Computed values

compound & symmetry & system & method & remark & result \\
\hline
Ir3Rh3Al2 & Pmmm, no. 47 & - & vdW-DF3-opt1 & - & density of electronic states g(E) within roughly 0.4 eV on either side of the Fermi level 0.913 states/eV per atom \\
cubic Laves phase TiCo2 & - & chromium at the titanium position, substitution level 1/8 & DFT-HSE06 & - & density of electronic states g(E) within roughly 0.4 eV on either side of the Fermi level 0.394 states/eV per atom; spin polarisation near the Fermi level -7.02 %; total spin moment per cell 19.84 μ_B; highest spin magnetic moment among all atomic sites 3.496 μ_B \\
ordered Mg0.25Zn0.75Rh & R-3m, no. 166 & - & DFT-PBEsol & - & density of electronic states g(E) within roughly 0.4 eV on either side of the Fermi level 0.877 states/eV per atom \\
Hf4S4SeTe3 & P3m1, no. 156 & - & mBEEF & - & density of electronic states g(E) within roughly 0.4 eV on either side of the Fermi level 0.235 states/eV per atom \\
Yb4Rh7Sb6 & Im-3m & - & BEEF-vdW & - & density of electronic states g(E) within roughly 0.4 eV on either side of the Fermi level 0.414 states/eV per atom \\
Nb2Mo3N5 & P-6m2, no. 187 & - & DFT-PBEsol & - & density of electronic states g(E) within roughly 0.4 eV on either side of the Fermi level 0.435 states/eV per atom \\
YSc3Sb4 & Cmmm & Zr substituting for Sc (site 1 of 2), 1 in 12 & WC & - & density of electronic states g(E) within roughly 0.4 eV on either side of the Fermi level 0.234 states/eV per atom \\
V2Rh9Al & P4/mmm, no. 123 & zinc at the aluminum position, substitution level 1/4 & HISS & - & density of electronic states g(E) within roughly 0.4 eV on either side of the Fermi level 0.458 states/eV per atom \\
Ba5Ge2Bi & I4/mcm, no. 140 & neutral interstitial germanium, 32 atoms/cell & HISS & - & density of electronic states g(E) within roughly 0.4 eV on either side of the Fermi level 0.310 states/eV per atom \\
CaMg8 & I4/mmm & Cd substituting for Mg (next to 1 Ca and 11 Mg), 1 in 24 & r2SCAN+D3(BJ) & - & density of electronic states g(E) within roughly 0.4 eV on either side of the Fermi level 0.438 states/eV per atom \\
Y2PdGa & Fm-3m, no. 225 & - & DFT-r2SCAN & - & density of electronic states g(E) within roughly 0.4 eV on either side of the Fermi level 0.567 states/eV per atom \\
NbWMo6 & P4/mmm, no. 123 & neutral niobium-on-tungsten antisite, 32 atoms/cell & DFT-HSE06 & - & density of electronic states g(E) within roughly 0.4 eV on either side of the Fermi level 0.381 states/eV per atom \\
Mg12PtIn3 & P4/mmm, no. 123 & - & rMS-RPBEl & - & density of electronic states g(E) within roughly 0.4 eV on either side of the Fermi level 0.411 states/eV per atom \\
CaAuCu4 & F-43m & neutral Cu vacancy, 24-atom cell & DFT-r2SCAN & - & density of electronic states g(E) within roughly 0.4 eV on either side of the Fermi level 0.357 states/eV per atom \\
Zr2B & R-3m & - & DFT-r2SCAN & - & density of electronic states g(E) within roughly 0.4 eV on either side of the Fermi level 0.607 states/eV per atom \\
Ag4Al3 & R3, no. 146 & neutral hydrogen interstitial, 28 atoms/cell & MS1 & - & density of electronic states g(E) within roughly 0.4 eV on either side of the Fermi level 0.287 states/eV per atom \\
Pd3Sn2S2 & I213, no. 199 & - & r2SCAN+SOC & - & density of electronic states g(E) within roughly 0.4 eV on either side of the Fermi level 0.329 states/eV per atom \\
CoAgCu5 & P1 & Fe substituting for Cu (next to 1 Ag, 1 Co and 10 Cu), 1 in 20 & HISS & - & density of electronic states g(E) within roughly 0.4 eV on either side of the Fermi level 0.236 states/eV per atom; spin polarisation near the Fermi level -5.51 %; total spin moment per cell 3.549 μ_B; highest spin magnetic moment among all atomic sites 3.551 μ_B \\
Fe3Si & Fm-3m & Mn substituting for Si, 1 in 8 & DFT (LDA) & - & density of electronic states g(E) within roughly 0.4 eV on either side of the Fermi level 1.110 states/eV per atom; spin polarisation near the Fermi level 32.55 %; total spin moment per cell 35.33 μ_B; highest spin magnetic moment among all atomic sites 2.327 μ_B \\
TiPt3CuAg & Pm, no. 6 & - & DFT-PBEsol & - & density of electronic states g(E) within roughly 0.4 eV on either side of the Fermi level 0.431 states/eV per atom; excess enthalpy over a mechanical mixture of Cmmm TiPt3Ag2 and Cmmm TiPt3Cu2 17.70 meV per atom \\
Fe3Co3Ga2 & Pmmm, no. 47 & - & DFT-PBEsol & - & density of electronic states g(E) within roughly 0.4 eV on either side of the Fermi level 0.776 states/eV per atom; spin polarisation near the Fermi level -15.74 %; highest spin magnetic moment among all atomic sites 2.659 μ_B \\
TiVMo2N4 & P3m1, no. 156 & tin at the vanadium position, substitution level 1/4 & mBEEF & doubtful: the cells may differ in a second way, such as a distortion that only some of them made, so their differences needn't come from the stated change & density of electronic states g(E) within roughly 0.4 eV on either side of the Fermi level 0.415 states/eV per atom \\
FeCoPt2O6 & Cmmm, no. 65 & - & DFT-PBEsol & - & density of electronic states g(E) within roughly 0.4 eV on either side of the Fermi level 0.521 states/eV per atom; spin polarisation near the Fermi level -74.41 %; highest spin magnetic moment among all atomic sites 3.725 μ_B \\
RhNiCu6 & P4/mmm, no. 123 & - & DFT-r2SCAN & - & density of electronic states g(E) within roughly 0.4 eV on either side of the Fermi level 0.743 states/eV per atom \\
Mg3Rh2PdIn3 & P-62m & Co substituting for Rh, 1 in 6 & DFT-r2SCAN & - & density of electronic states g(E) within roughly 0.4 eV on either side of the Fermi level 0.435 states/eV per atom; spin polarisation near the Fermi level -3.76 %; total spin moment per cell 1.252 μ_B; highest spin magnetic moment among all atomic sites 1.456 μ_B \\
TiNbAl6 & C2/m, no. 12 & neutral aluminum-site vacancy (next to 8 Al, 1 Nb and 3 Ti), 24 atoms/cell & DFT-r2SCAN & - & density of electronic states g(E) within roughly 0.4 eV on either side of the Fermi level 0.447 states/eV per atom \\
Co4FeNi3 & P-6m2 & - & DFT-PBEsol & - & density of electronic states g(E) within roughly 0.4 eV on either side of the Fermi level 1.035 states/eV per atom; spin polarisation near the Fermi level -49.85 %; highest spin magnetic moment among all atomic sites 2.480 μ_B; magnetocrystalline anisotropy K per atom (K > 0 for an easy axis) 0.036 meV per atom; magneto-crystalline anisotropy energy (MAE) per volume (positive values favour an easy axis) 0.556 MJ/m³; μ_orb of the most magnetic element 0.047 μ_B \\
Sn3Ge3Si & Cm, no. 8 & nitrogen at the germanium position (site 3 of 6), doped with 16.7% nitrogen & optB88-vdW & - & density of electronic states g(E) within roughly 0.4 eV on either side of the Fermi level 0.214 states/eV per atom \\
La4Pt3Au & Pmm2, no. 25 & neutral lanthanum-site vacancy (next to 2 Au and 5 Pt), 32 atoms/cell & WC & - & density of electronic states g(E) within roughly 0.4 eV on either side of the Fermi level 0.747 states/eV per atom \\
Mo3Rh & Pm-3n, no. 223 & - & DFT-r2SCAN & - & density of electronic states g(E) within roughly 0.4 eV on either side of the Fermi level 1.143 states/eV per atom; Voigt–Reuss–Hill shear modulus 105.1 GPa; isotropic Young's modulus in the Voigt–Reuss–Hill (VRH) scheme 280.2 GPa; C11 509.6 GPa; C12 165.2 GPa; C44 74.62 GPa \\
Zr3Ti2Pt3 & P63/mcm & neutral Pt-on-Zr antisite, 32-atom cell & DFT-r2SCAN & - & density of electronic states g(E) within roughly 0.4 eV on either side of the Fermi level 0.909 states/eV per atom \\
RuPtNi2Al4 & P4mm, no. 99 & - & MS0 & - & density of electronic states g(E) within roughly 0.4 eV on either side of the Fermi level 0.359 states/eV per atom \\